Computed values

At the PBE0 level, the silicon-titanium pair (Si_Hf–Ti_Hf) in ferroelectric orthorhombic hafnium oxide shows a transition level above valence band (+1/0) of 1.24 eV, a transition level above valence band (0/-1) of 4.28 eV, a transition level above valence band (-1/-2) of 5.53 eV and a transition level above valence band (-2/-3) of 5.61 eV.